DFT results

formula	system	theory	remark	result
diamond cubic silicon	substitutional boron dopant adjacent to iron in an interstitial position, q = 0, S = 3/2, approximately C_3v symmetry	DD-PBE0 on HSE06 geometries	-	net unpaired spin on all boron atoms combined 0.04 electrons; net unpaired spin on all iron atoms combined 2.47 electrons; net unpaired spin on all silicon atoms combined 0.49 electrons
O vacancy in amorphous In–Zn–O with a cation ratio In:Zn of 1:3	simulation cell of 153 atoms, sample ID 6	DD-PBE0 + transition-state theory with r2SCAN prefactors	a learned potential made the glass; not checked against measurements; corrected for the glass's own relaxation	E_a from an Arrhenius fit of the defect diffusivity over 100–400 °C, charge state +2 1.41 eV; log10 of the diffusion pre-exponential factor D_0 in cm²/s, charge state +2, 100 to 400 °C -0.2
cyclopentadiene dehydrogenation (C5H6* → C5H5* + H*) on Co/Si-terminated CoSi(100)	-	harmonic transition-state theory on r2SCAN+rVV10//rev-vdW-DF2	the same calculation in rev-vdW-DF2 missed its lab check on barriers; the slab's lower magnetic state isn't used	log10 k_fwd (s⁻¹) at 200 °C 8.2; log10 k_fwd (s⁻¹) at 300 °C 9.2; log10 k_fwd (s⁻¹) at 400 °C 9.9; lg(k_rev/s⁻¹) at 300 °C, site-normalised, unit coverages 8.5; log10 of the reactive uptake coefficient per gas-surface collision at T = 300 °C 0.0
amorphous SiO2 with 4.1 OH per nm²	C atom (in C4H12N, which has no bond to the surface; bonded to 3 H and C; 2.6 Å above the adsorbate-free surface's top heavy atom) of reacted HNEt2 (turned into C4H12N (with H from the slab, with no bond to the surface)), coverage 0.69 per nm²	r2SCAN ΔSCF on r2SCAN+rVV10 geometries	not checked against measurements; one small patch, and a learned potential made the glass; the surface is metastable, as it has a lower form; other products may be lower	core-level C 1s binding-energy shift (relative to C bonded to 3 H and C in gaseous HNEt2) 0.77 eV; initial-state part of the C 1s shift (relative to C bonded to 3 H and C in gaseous HNEt2) 1.29 eV; final-state (screening) part of the C 1s shift (relative to C bonded to 3 H and C in gaseous HNEt2) -0.52 eV